First-principles data

Ti4Ru5Ge (#123); DFT (r2SCAN); Fermi-level DOS projected onto Ti 3d orbitals (per eV per Ti atom): 0.19; Fermi-level DOS projected onto Ru 4d orbitals (per eV per Ru atom): 0.095; Fermi-level DOS projected onto Ge 4s orbitals (per eV per Ge atom): 0.042; Fermi-level DOS projected onto Ge 4p orbitals (per eV per Ge atom): 0.042
Ag9Au2Sb (P4/mmm); DFT (r2SCAN); Fermi-level DOS projected onto Ag 4d orbitals (per eV per Ag atom): 0.047; Fermi-level DOS projected onto Au 5d orbitals (per eV per Au atom): 0.075; Fermi-level DOS projected onto Sb 5s orbitals (per eV per Sb atom): 0.047; Fermi-level DOS projected onto Sb 5p orbitals (per eV per Sb atom): 0.61
AmSb (Fm-3m); r2SCAN+rVV10; Fermi-level DOS projected onto Am 6d orbitals (per eV per Am atom): 0.42; Fermi-level DOS projected onto Am 5f orbitals (per eV per Am atom): 1.32; Fermi-level DOS projected onto Sb 5s orbitals (per eV per Sb atom): 0.017; Fermi-level DOS projected onto Sb 5p orbitals (per eV per Sb atom): 0.57
Cs5Ac2F12 (C2/m); DFT (r2SCAN); Fermi-level DOS projected onto Ac 6d orbitals (per eV per Ac atom): 0.003; Fermi-level DOS projected onto Ac 5f orbitals (per eV per Ac atom): 0.035; Fermi-level DOS projected onto F 2p orbitals (per eV per F atom): 0.93
CaLa2YSb4 (P2/m); r2SCAN+rVV10; Fermi-level DOS projected onto Ca 3d orbitals (per eV per Ca atom): 0.29; Fermi-level DOS projected onto La 5d orbitals (per eV per La atom): 0.22; Fermi-level DOS projected onto La 4f orbitals (per eV per La atom): 0.099; Fermi-level DOS projected onto Y 4d orbitals (per eV per Y atom): 0.19; Fermi-level DOS projected onto Sb 5s orbitals (per eV per Sb atom): 0.003; Fermi-level DOS projected onto Sb 5p orbitals (per eV per Sb atom): 0.69
La4In3Si (#25); DFT (r2SCAN); Fermi-level DOS projected onto La 5d orbitals (per eV per La atom): 0.67; Fermi-level DOS projected onto La 4f orbitals (per eV per La atom): 0.052; Fermi-level DOS projected onto In 5s orbitals (per eV per In atom): 0.010; Fermi-level DOS projected onto In 5p orbitals (per eV per In atom): 0.27; Fermi-level DOS projected onto Si 3p orbitals (per eV per Si atom): 0.11
Ba2RhAuZn6 (#225); DFT (r2SCAN); Fermi-level DOS projected onto Ba 5d orbitals (per eV per Ba atom): 1.20; Fermi-level DOS projected onto Rh 4d orbitals (per eV per Rh atom): 0.38; Fermi-level DOS projected onto Au 5d orbitals (per eV per Au atom): 0.050; Fermi-level DOS projected onto Zn 3d orbitals (per eV per Zn atom): 0.005
SrInSi (#194); DFT (r2SCAN); Fermi-level DOS projected onto Sr 4d orbitals (per eV per Sr atom): 0.41; Fermi-level DOS projected onto In 5s orbitals (per eV per In atom): 0.037; Fermi-level DOS projected onto In 5p orbitals (per eV per In atom): 0.25; Fermi-level DOS projected onto Si 3p orbitals (per eV per Si atom): 0.19
BaCu2Ge2 (#129); DFT (r2SCAN); Fermi-level DOS projected onto Ba 5d orbitals (per eV per Ba atom): 0.52; Fermi-level DOS projected onto Cu 3d orbitals (per eV per Cu atom): 0.17; Fermi-level DOS projected onto Ge 4s orbitals (per eV per Ge atom): 0.056; Fermi-level DOS projected onto Ge 4p orbitals (per eV per Ge atom): 0.63
Bi10Se3 (#166); r2SCAN+rVV10; Fermi-level DOS projected onto Bi 6s orbitals (per eV per Bi atom): 0.007; Fermi-level DOS projected onto Bi 6p orbitals (per eV per Bi atom): 0.074; Fermi-level DOS projected onto Se 4p orbitals (per eV per Se atom): 0.025
MnTaTe5 (#63); r2SCAN+rVV10; Fermi-level DOS projected onto Mn 3d orbitals (per eV per Mn atom): 0.16; Fermi-level DOS projected onto Ta 5d orbitals (per eV per Ta atom): 0.17; Fermi-level DOS projected onto Te 5s orbitals (per eV per Te atom): 0.007; Fermi-level DOS projected onto Te 5p orbitals (per eV per Te atom): 0.19
V2IrSi (#71); DFT (r2SCAN); Fermi-level DOS projected onto V 3d orbitals (per eV per V atom): 0.73; Fermi-level DOS projected onto Ir 5d orbitals (per eV per Ir atom): 0.41; Fermi-level DOS projected onto Si 3p orbitals (per eV per Si atom): 0.088
AgAu4In (#12); DFT (r2SCAN); Fermi-level DOS projected onto Ag 4d orbitals (per eV per Ag atom): 0.050; Fermi-level DOS projected onto Au 5d orbitals (per eV per Au atom): 0.082; Fermi-level DOS projected onto In 5s orbitals (per eV per In atom): 0.16; Fermi-level DOS projected onto In 5p orbitals (per eV per In atom): 0.38
Fe6RhIr3 (P21/m); DFT (r2SCAN); Fermi-level DOS projected onto Fe 3d orbitals (per eV per Fe atom): 0.53; Fermi-level DOS projected onto Rh 4d orbitals (per eV per Rh atom): 0.20; Fermi-level DOS projected onto Ir 5d orbitals (per eV per Ir atom): 0.17
FePdAl2 (#123); DFT (r2SCAN); Fermi-level DOS projected onto Fe 3d orbitals (per eV per Fe atom): 0.45; Fermi-level DOS projected onto Pd 4d orbitals (per eV per Pd atom): 0.16; Fermi-level DOS projected onto Al 3p orbitals (per eV per Al atom): 0.12
Dy2Sb5 (#11); r2SCAN+rVV10; Fermi-level DOS projected onto Dy 5d orbitals (per eV per Dy atom): 0.15; Fermi-level DOS projected onto Sb 5s orbitals (per eV per Sb atom): 0.026; Fermi-level DOS projected onto Sb 5p orbitals (per eV per Sb atom): 0.20
Co4Al5Si (#12); DFT (r2SCAN); Fermi-level DOS projected onto Co 3d orbitals (per eV per Co atom): 0.82; Fermi-level DOS projected onto Al 3p orbitals (per eV per Al atom): 0.27; Fermi-level DOS projected onto Si 3p orbitals (per eV per Si atom): 0.24
SrHf4S8 (#166); DFT (r2SCAN); Fermi-level DOS projected onto Sr 4d orbitals (per eV per Sr atom): 0.15; Fermi-level DOS projected onto Hf 5d orbitals (per eV per Hf atom): 0.75; Fermi-level DOS projected onto S 3p orbitals (per eV per S atom): 0.089
Hf3RhGe3 (#12); DFT (r2SCAN); Fermi-level DOS projected onto Hf 5d orbitals (per eV per Hf atom): 0.57; Fermi-level DOS projected onto Rh 4d orbitals (per eV per Rh atom): 0.48; Fermi-level DOS projected onto Ge 4s orbitals (per eV per Ge atom): 0.008; Fermi-level DOS projected onto Ge 4p orbitals (per eV per Ge atom): 0.13
Sc3GeN (#127); DFT (r2SCAN); Fermi-level DOS projected onto Sc 3d orbitals (per eV per Sc atom): 0.82; Fermi-level DOS projected onto Ge 4s orbitals (per eV per Ge atom): 0.012; Fermi-level DOS projected onto Ge 4p orbitals (per eV per Ge atom): 0.089; Fermi-level DOS projected onto N 2p orbitals (per eV per N atom): 0.049
La3Pt (Pnma); DFT (r2SCAN); Fermi-level DOS projected onto La 5d orbitals (per eV per La atom): 0.85; Fermi-level DOS projected onto La 4f orbitals (per eV per La atom): 0.088; Fermi-level DOS projected onto Pt 5d orbitals (per eV per Pt atom): 0.10
Ni3PdSe8 (C2/m); r2SCAN+rVV10; Fermi-level DOS projected onto Ni 3d orbitals (per eV per Ni atom): 0.35; Fermi-level DOS projected onto Pd 4d orbitals (per eV per Pd atom): 0.14; Fermi-level DOS projected onto Se 4p orbitals (per eV per Se atom): 0.30
Mg3Ag6Ga (#11); DFT (r2SCAN); Fermi-level DOS projected onto Ag 4d orbitals (per eV per Ag atom): 0.034; Fermi-level DOS projected onto Ga 4s orbitals (per eV per Ga atom): 0.13; Fermi-level DOS projected onto Ga 4p orbitals (per eV per Ga atom): 0.42
YPaS3 (#62); DFT (r2SCAN); Fermi-level DOS projected onto Y 4d orbitals (per eV per Y atom): 0.30; Fermi-level DOS projected onto Pa 6d orbitals (per eV per Pa atom): 0.20; Fermi-level DOS projected onto Pa 5f orbitals (per eV per Pa atom): 0.98; Fermi-level DOS projected onto S 3p orbitals (per eV per S atom): 0.030